Simulation summary

Q: What does HISS give for AuInSc2 (P4/mmm)?
A: The theoretical VBM–CBM gap is 0.00 eV.

Q: What does r²SCAN give for Ag3Rb3Sb2 (R-3m)?
A: The formation energy per atom is -0.42 eV/atom.